Al$_4$AsO$_3$ (space group I4/mmm) was studied in PBEsol, where its DOS within ~0.2 eV of E$_F$ equals 0.359 states/eV per atom.

AsGa$_3$In$_3$Sb$_5$ (space group P3m1) was studied in PBEsol, where its V/N equals 31 A^3/atom.

Within M06-2X, Ac$_2$H$_4$S$_2$Sr (space group I4/mmm) is found to have a calculated bandgap of 4.2 eV.

BaPtZn intermetallic (space group P-6m2) was studied in r2SCAN, where its basal-plane ρλ equals 21.50 10⁻¹⁶ Ω m² and its (ρλ)_c equals 34.75 10⁻¹⁶ Ω m².